First-principles data

With r2SCAN+rVV10, we obtain for Zr (0001) grown on TaB (111) a work of interfacial separation of 4.66 J m⁻², a shortest interatomic distance across the interface of 2.38 Å and a contact potential across the interface of 0.0243 eV.